Crystal & Space group & Method & Result \\
\hline
BiBa4O6 & R-3c & r2SCAN meta-GGA & density 6.75 g/cc; E_compound − E_competing phases 36 meV atom⁻¹; cohesion energy 4.89 eV per atom \\
Zn4Se3S & I-42m & r2SCAN+rVV10 & enthalpy of formation -0.86 eV per atom \\